Simulation summary

| Formula | Symmetry | System | Theory | Remark | Result | expt. |
|---|---|---|---|---|---|---|
| ZrTiSi2Se2 | P4mm | - | PET-MAD-S 1.6 (machine-learned potential) | - | elastic stiffness c44 84.07 GPa; VRH Poisson's ratio 0.199; vL (polycrystal) 5.517 km s⁻¹; polycrystalline shear wave velocity 3.383 km s⁻¹; Debye temperature from elastic wave velocities 427.0 K | - |
| FeCoRuGe | P3m1, No. 156 | P3m1 order with 33% unlike pairs | PBEsol+DMFT | - | highest long-lived on-site d-electron moment in the paramagnetic (PM) phase 2.723 μB; largest instantaneous d-shell magnetic moment 2.902 μB | - |
| WOBr4 | I4, No. 79 | - | r2SCAN+rVV10 | - | cell parameter a 9.049 angstrom; cell parameter along the c axis 3.840 angstrom; density ρ 5.486 g/cm^3; nearest-neighbor distance averaged over all atoms 2.232 angstrom | a = 8.96, c = 3.93 Å |
| TiSn2PtTe8 | Cm | - | DFT-LDA | doubtful: it includes the strain energy of another functional's geometry | heat of formation -0.29 eV atom⁻¹ | - |
| Ru3Pt2NiAl2 | P4/mmm, No. 123 | - | PBEsol+DMFT | - | highest long-lived on-site d-electron moment in the paramagnetic (PM) phase 0.202 μB; largest instantaneous d-shell magnetic moment 1.619 μB; quasiparticle mass renormalization 1.183 | - |
| Nb2Mn3Co | R-3m, No. 166 | - | r2SCAN meta-GGA | - | D(E) averaged from about 0.2 eV below to about 0.2 eV above EF 0.991 states/eV per atom | - |
| CaAgGe | P63/mmc | - | BEEF-vdW | - | heat of formation -0.40 eV atom⁻¹ | - |
| W7Ni | Im-3m, No. 229 | - | GGA-PBEsol | - | density ρ 18.44 g/cm^3; nearest-neighbor distance averaged over all atoms 2.700 angstrom; cell parameter a 6.235 angstrom; ⟨d⟩ from the W site to its 8 NNs 2.700 angstrom | - |
| TiNi6Pb | P4/mmm, No. 123 | - | HSE06 hybrid DFT | - | cell volume per atom 12.3 A^3/atom | - |
| Ga2Al6N4Sb3As | Cm, No. 8 | +4.5% uniaxial strain along [010] | PET-OMAD-S (machine-learned potential) | - | cell volume per atom 18.4 A^3/atom | - |
| SnHgS2 | P3m1 | at 2 GPa | GGA-PBEsol | doubtful: the gap is so narrow that the bands may be inverted | electron effective mass m* 0.32 m_0 | - |
| BaTa4C6 | P4/mmm, No. 123 | +1% uniaxial strain along [110] | GGA-PBEsol | - | cell volume per atom 14.8 A^3/atom | - |
| Hf3Zr3CoSb2 | P-62m, No. 189 | - | PET-OMat-S (machine-learned potential) | - | bulk elastic modulus 115 GPa | - |
| PbH3BrClF | Pnma, No. 62 | at 4 GPa | rVV10 | - | electron effective mass m* 0.76 m_0 | - |
| WAlO4 | Cmmm, No. 65 | - | r2SCAN+SOC | - | D(E) averaged from about 0.2 eV below to about 0.2 eV above EF 0.168 states/eV per atom | - |
| Ti3Co3GeSi2 | P-6, No. 174 | +1.5% uniaxial strain along [0001] | r2SCAN meta-GGA | - | cell parameter a 6.008 angstrom; cell parameter along the c axis 3.751 angstrom; density ρ 6.360 g/cm^3; nearest-neighbor distance averaged over all atoms 2.405 angstrom; shortest Si–neighbor distance in the first coordination shell 2.304 angstrom; first-shell Si bond distance (max.) 2.611 angstrom | - |